DFT results

PtAuCd2Ge2 (R-3m, rhombohedral) by SevenNet-l3i5 (machine-learned potential) -> ΔEf -0.2 eV/atom
Mg4SeTe3 (I-42m, tetragonal) by r2SCAN -> calculated direct gap Eg,dir 2.866 eV
Ge2As2Te5 (P-3m1) by LDA (remark: doubtful: the gap is so narrow that the bands may be inverted) -> electron effective mass 0.05 m_e
LaYO3 (P3m1, trigonal), +2% equibiaxial strain in (0001) by PBE -> volume 15 A^3/atom
Li4TlCrO4 (Fmm2, orthorhombic) by PBE+U -> magnetic moment 0.3 μB/atom
TiWTa2 (C2/m, monoclinic), ordered C2/m structure with 67% unlike-atom pairs by PBEsol -> volume 17 A^3/atom
TiTaSe4 (P-3m1, trigonal) by LDA -> electronic DOS in a window of about ±0.2 eV centered on the Fermi energy 0.442 states/eV per atom
2H-AlN, -1% equibiaxial strain in (0001) by LDA -> lowest optical phonon frequency at Γ (imaginary shown as negative) 234.1 cm⁻¹